compound, system, theory, remark, outward E_kin of HfF3 after escape (estimate for 16.23 eV recoil) [eV], outward E_kin of HfF3 after escape (estimate for 22.66 eV recoil) [eV]
"initially bare monoclinic HfO2(-111), then modified (O replaced by 2 F: 5.3 per nm²)", "recoil ejection of HfF4 from the surface, kick along the outward normal to the group HfF4 as a whole with ligands that it shared with its neighbours, which has 3 Hf-O, 1 Hf-F and 4 F-Hf bonds to the surface and whose Hf lies 1.86 Å below the highest atom, 1.31 nm² cell at 0 K", r²SCAN molecular dynamics, not checked against measurements, 0.56, 8.13